DFT results

Formula, Symmetry, System, Functional, Remark, Surface energy [J/m^2]
trigonal Zr2CH(0001), P3m1, -, r²SCAN, -, 1.3
monoclinic Y8Sc18VN27(111), C2/m, -, r²SCAN, -, 1.6
monoclinic Sr3Ni2Ga3(10-1), C2/m, spin-restricted, r²SCAN, -, 0.8
monoclinic In3PTe3(001), Cm, -, r²SCAN, -, 0.4
Mg4Ag2Ga5, P2/m, (20-1) surface, r²SCAN, -, 0.8
tetragonal Nb7RhGa24(112), P4/mmm, -, r²SCAN, -, 1.2
monoclinic GeI2Cl(001), C2/m, -, r2SCAN+rVV10, -, 0.1
monoclinic Nd4Cu2O7(001), C2/m, -, r²SCAN, -, 0.9
orthorhombic Y3InTe2(010), Immm, -, r2SCAN+rVV10, -, 0.7
tetragonal SrSm2FeS5(102), I4/mcm, -, r²SCAN, -, 0.6
NaCl-type yttrium monosulfide(100), -, -, r²SCAN, -, 0.7
monoclinic Zn8MoTe7O32(11-1), C2, -, r²SCAN, may be polar, 0.9
orthorhombic CoGeTe(001), Pbca, spin-restricted, r²SCAN, -, 0.8
rhombohedral chromium(III) fluoride(11-26), R-3c, -, r2SCAN+U, -, 1.1
tetragonal KPt4Ga4(110), I422, -, r²SCAN, -, 0.7
hexagonal LaNiZn(11-20), P-62m, spin-restricted, r²SCAN, -, 1.1